Formula  Symmetry  Case  Theory  Result
Mg4IrCu3  P4/mmm, no. 123  -  MS0  DOS within ~0.2 eV of EF 0.384 states/eV per atom
BaZnAl3  I-4m2, no. 119  -  HSE06  DOS within ~0.2 eV of EF 0.262 states/eV per atom; G_VRH 40.09 GPa; isotropic Young's modulus in the Voigt–Reuss–Hill (VRH) scheme 95.85 GPa; elastic tensor component C11 97.48 GPa; elastic tensor component C12 17.80 GPa; elastic tensor component C13 36.99 GPa
TaVGa2  Amm2, no. 38  (001) in-plane biaxial strain of +0.8%  HSE06  DOS within ~0.2 eV of EF 0.219 states/eV per atom; mean magnitude of the group velocity on the Fermi surface 3.937 10⁵ m/s; strain energy 1.648 meV/atom; mean in-plane stress σ∥ (positive = tensile) 2.136 GPa
Nb2Ni3Co  R-3m, no. 166  -  HSE03  DOS within ~0.2 eV of EF 1.198 states/eV per atom